crystal; case; method; remark; result
reactant complex of the gas-phase protolysis MoO2(acac)2 + HCl → MoO2(acac)Cl + Hacac; "singlet; Hacac: acetylacetone (enol), acac: acetylacetonate"; ωB97X-D3(BJ); -; "d(Mo–O) for the bond broken by the reaction 1.98 Å; Mayer bond order of the Mo–O bond broken in the reaction 1.05; d(H–Cl) for the bond broken by the reaction 1.30 Å; Mayer bond order of the H–Cl bond broken in the reaction 0.92; r(Mo–Cl) for the bond made in the reaction 4.19 Å; Mayer bond order of the new Mo–Cl bond made by the reaction 0.03"
gas-phase reaction Mo(N(CH3)2)4 + Si(OH)(NH2)3 → Mo(OSi(NH2)3)(N(CH3)2)3 + HN(CH3)2; "second reactant: a molecular model of a silanol on nitride; surface modeled: silicon nitride"; ωB97X-D3(BJ); the new group bends back onto the metal, which a surface may not allow; "length of the newly formed Mo–O bond in the first product 1.98 Å; Mayer bond order between the newly bonded Mo and O atoms in the first product 0.66; Hirshfeld charge of Mo in the first product 0.70 e"
transition state of the gas-phase ligand exchange MoO2(acac)2 + SiH(CH3)3 → MoH(O)2(acac) + Si(CH3)3(OC(CH3)(CHC(CH3)(O))); "singlet path; acac: acetylacetonate"; ωB97X-D3(BJ); -; "distance between the Mo and O atoms of the bond being broken 2.12 Å; Mo-O Mayer bond order (breaking bond) 0.48; distance between the Si and H atoms of the bond being broken 1.62 Å; Si-H Mayer bond order (breaking bond) 0.43; distance between the Mo and H atoms of the bond being made 1.82 Å; Mayer bond order of the incipient Mo···H bond 0.47"